HCOO adsorbed on the (0001) face of ruthenium already covered with 1.9 cyclopentadienyl ligands per square nanometer, 1.59 nm² cell
functional: rev-vdW-DF2
shortest O-Ru distance (adsorbate O, surface Ru): 2.13 Å
d_max(O-C) within the adsorbate: 1.27 Å
C–H bond length in the adsorbate: 1.11 Å

Si-terminated NbSi2(10-12) surface with one Si atom at 4.1 Å depth replaced by Sn
functional: rev-vdW-DF2
perpendicular height of tin measured from the outermost atoms of the clean surface: -4.06 Å
Sn off-centering distance: 0.08 Å
shortest Sn–Si distance: 2.69 Å
shortest Sn–Nb distance: 2.72 Å
Sn Bader charge: -0.11 e
maximum host-atom displacement: 0.20 Å

L10 CuAu, r2SCAN structure
functional: LAK + Boltzmann transport with a constant mean free path
remark: not checked against measurements; the lattice has imaginary phonons at 295 K in one or more functionals
transverse Lorentz-force magnetoresistance Δρ/ρ (mean over three axes, B × MFP = 100 T nm): 1.2 %
transverse Lorentz-force magnetoresistance Δρ/ρ (mean over three axes, B × MFP = 1000 T nm): 21 %
three-axis-averaged longitudinal orbital magnetoresistance at Bλ = 100 T·nm: 0.096 %
three-axis-averaged longitudinal orbital magnetoresistance at Bλ = 1000 T·nm: 1.7 %

an adlayer of atomic H on Al/Ni-terminated NiAl(110), 0.94 nm² cell
functional: r2SCAN+rVV10//rev-vdW-DF2
remark: not checked against measurements
adlayer formation energy per adsorbate at 14.9/nm², with gas-phase H2 as the reference state: -0.25 eV
adlayer formation energy per adsorbate at 17.0/nm², with gas-phase H2 as the reference state: -0.22 eV

the gas-phase dissociative electron attachment e⁻ + ClO2 → ClO⁻ + O
functional: r2SCAN-D4//ωB97X-D3(BJ)
remark: not checked against measurements
thermodynamic energy threshold E_thr at 0 K: 0.77 eV

Ta_Ir defect 0.8 Å beneath the Si-terminated (011) surface of IrSi, axes b < a < c
functional: rev-vdW-DF2
remark: this method missed its lab check on pure metals
energy to replace one iridium atom with tantalum using the elemental solids as reservoirs: 0.94 eV
energy of segregation from the corresponding site 3.5 Å deep to this site (negative if favorable): 0.24 eV

bare RuAl(110) surface, surface Al atom (bonded to 6 Ru and 3 Al, and to Ta of the adsorbate; 0.1 Å below the adsorbate-free surface's top heavy atom) beside reacted Ta(NMe2)5 (split into C8H24N4Ta (on Al and Ru), C2H5N (on Al and Ru) and H (on Ru)), coverage 1.00 per nm²
functional: RPBE ΔSCF on r2SCAN+rVV10 geometries
remark: its lab check passed, but had no case like this; other products may be lower
Al 2p3/2 core-level shift with respect to the substrate line: 0.11 eV

gaseous Co(C2H4), name: (ethylene)cobalt
functional: B2GP-PLYP-D3(BJ)//ωB97X-D3(BJ)
remark: a ground state's spin is unsure
E_el(quartet) − E_el(doublet): -0.09 eV